Crystal, System, Method, Distance between the Ru and C atoms of the reacting bond in the first reactant [angstrom], MBO(Ru–C) for the reacting bond in the first reactant, Ru partial charge in the first reactant (Hirshfeld scheme) [e], Length of the hydrogen–nitrogen bond that reacts in the second reactant [angstrom], Mayer bond order of the reacting H-N bond in the second reactant
gas-phase protolysis Ru(CH2CHCH2)2(cod) + N2H4 → Ru(CH2CHCH2)(NH2NH)(cod) + CH3CHCH2, "cod: 1,5-cyclooctadiene", ωB97X-D3(BJ), 2.17, 1.85, 0.40, 1.02, 0.99